Lu2 Ru3 Si5 (P4/mnc) by DFT (r2SCAN) -> Im ε_inter at ħω = 0.5 eV 31, Im ε_inter at ħω = 0.75 eV 26, Im ε_inter at ħω = 1 eV 17, Im ε_inter at ħω = 1.25 eV 18, Im ε_inter at ħω = 1.5 eV 15, Im ε_inter at ħω = 2 eV 18
Cu1 Pd6 Sn1 (P4/mmm) by DFT (r2SCAN) -> Im ε_inter at ħω = 3 eV 11, Im ε_inter at ħω = 5 eV 7.1